Simulation summary

r²SCAN gives a (111)-oriented germanium surface (hydrogen-terminated film, 13.1 Å thick) an ionization energy of 4.54 eV.

GGA-PBE gives a (11-20)-oriented AgCuBr<sub>2</sub> surface [R3m, No. 160] (slab thickness = 4.2 Å) an ionization energy of 5.02 eV.